RPBE//rev-vdW-DF2 run on Si3H8* → SiH3SiHSiH3* + H* on Co/Si-terminated CoSi(100) with 1.9 (Cp) per nm² already adsorbed, periodic surface cell of 1.56 square nanometres (remark: not checked against measurements; an adsorbate has partly split; an adsorbed state may be short-lived; it may split as it lands) finished: surface reaction energy ΔE, each adsorbate in its own cell = -0.53 eV